Computed values

Within HSE06 + SOC, the InAs0.625P0.375–InAs0.9375P0.0625 heterointerface grown on InAs0.9375P0.0625(110) is found to have an electron barrier from the first layer into the second of -0.0929 eV, a hole barrier from the first layer into the second of -0.0905 eV, a theoretical first layer's gap of 0.540 eV and a theoretical second layer's gap of 0.357 eV.